Simulation summary

formula	symmetry	case	theory	remark	result
BaPd(SO4)2	C2/m	La_Ba, in the growth that favours it most	r2SCAN with HSE06 band edges	further charges may be stable	charge-state +1 formation energy (EF at the VB maximum) -0.83 eV; charge-state 0 formation energy (EF at the VB maximum) 1.25 eV
BaCu	R-3m	-	r2SCAN+rVV10	-	magnetization M 0.0 Bohr magnetons per atom
NiAlCrO4	P4_1	-	DFT (r2SCAN)	-	TC 144 K; T_MFA 213 K; spin stiffness D 368 meV Å²; magnetic exchange stiffness (Aex) 2.1 pJ/m
huntite-type LaSc3(BO3)4	-	-	GW (G0W0@r2SCAN)	-	calculated lowest direct bandgap 7.55 eV; calculated electronic band gap Eg with SOC included 7.44 eV; calculated minimum direct band gap with spin-orbit coupling 7.49 eV
SrCaIr2N2	P-4m2	-	DFT (r2SCAN)	-	T_vis of a 10 nm film 48 %
KAu(SeO4)2	C2/m	-	DFT (r2SCAN)	-	Au quadrupolar coupling magnitude 70.3 MHz; highest Au NQR frequency 36.1 MHz
CrNiPd4	C2/m	-	r2SCAN + SOC	-	chromium orbital moment m_orb for the [0.25 1 −0.02] spin direction 0.016 μB; nickel orbital moment m_orb for the [0.25 1 −0.02] spin direction 0.075 μB; chromium orbital moment m_orb for the [−0.76 1 −0.36] spin direction 0.015 μB; nickel orbital moment m_orb for the [−0.76 1 −0.36] spin direction 0.075 μB
Y3Pd2Si3	Cmcm	-	r2SCAN + SOC	The undoped crystal's own electrons and holes change the coefficient by 10 μV/K or more up to 10²¹ per cm³ at 300 K, up to 10²¹ at 600 K and up to 10²¹ at 900 K, and the second set's often at heavier doping and lower temperature too. Those values hang on the overlap, and on giving electrons and holes the same relaxation time. HSE06 gives these bands no gap	undoped a-axis Seebeck coefficient at 300 K 9 μV/K
TaRhPt2	I4/mmm	-	DFT (r2SCAN)	-	electric field gradient Vzz at Pt -1.56 ×10²¹ V/m²; Pt quadrupolar asymmetry parameter ηQ 0.00
Mo2C(010) [Pbcn]/YScO3(110) [Pnma] interface	-	-	r2SCAN+rVV10	-	minimum distance across the interface d_min 1.99 Å; interfacial dipole shift 0.57 eV
a-Si42.86N57.14	-	Co_Si, mean over sites	hybrid DFT (HSE06)	this method missed its lab check in oxides; a learned potential made the glass; only 1 of 6 sites gave a value	vertical CTL (-1 → 0) vs. VBM 0.13 eV; vertical charge transition level below the CBM, charge -1 to 0 4.06 eV
CeAc2CuS5	Cmc21	-	DFT (r2SCAN)	-	average atomic basin volume of cerium from Bader analysis 20.0 Å3; average atomic basin volume of copper from Bader analysis 13.6 Å3; average atomic basin volume of actinium from Bader analysis 23.9 Å3; average atomic basin volume of sulfur from Bader analysis 27.6 Å3
rhombohedral LaAlO3	-	(N_O–Mg_Al) defect complex	DFT (r2SCAN)	-	E(d = 4.14 Å) − E(nearest pair) for q = -2 (lowest found) -0.35 eV; E(d = 4.34 Å) − E(nearest pair) for q = -2 (lowest found) -0.33 eV; E(d = 4.35 Å) − E(nearest pair) for q = -2 (lowest found) -0.33 eV
FeNi2InN	P4/mmm	-	r2SCAN + SOC	-	magnetocrystalline anisotropy constant -0.62 MJ/m³; magnetocrystalline anisotropy energy -0.22 meV per magnetic atom
AgAlGe2O6	C2/c	Al_Ge, in equilibrium with the phases into which the crystal would decompose	r2SCAN with HSE06 band edges	further charges may be stable	formation energy with the Fermi level at midgap 0.43 eV
Co2Al	Cmcm	-	r2SCAN + SOC	-	magnetocrystalline anisotropy energy 0.021 meV per magnetic atom; μ₀H_a 0.52 T